{"formula": "non-crystalline InGaZnO4 carrying 6.9 OH per nm² of surface", "case": "surface Ga atom (bonded to 5 O; 4.4 Å below the adsorbate-free surface's top heavy atom) beside reacted H2S (split into SH (on Zn) and H (on O)), coverage 0.86 per nm²", "xc": "HSE06 ΔSCF on r2SCAN+rVV10 geometries", "remark": "its lab check passed, but had no case like this; one small patch, and a learned potential made the glass; the surface is metastable, as it has a lower form; other products may be lower", "core-level Ga 2p3/2 binding-energy shift (relative to the substrate's own line) [eV]": 0.15}
{"formula": "GaN(0001), with H on three in four of the top Ga atoms", "case": "surface Ga atom (bonded to 3 N; 0.5 Å below the surface's top heavy atom; one of 3 alike)", "xc": "HSE06 ΔSCF on r2SCAN+rVV10 geometries", "remark": "its lab check passed, but had no case like this; the slab has an unscreened polarization field; the slab's own field lowers the top's lines by roughly 0.2 eV against the substrate's", "core-level Ga 2p3/2 binding-energy shift (relative to the substrate's own line) [eV]": 0.70}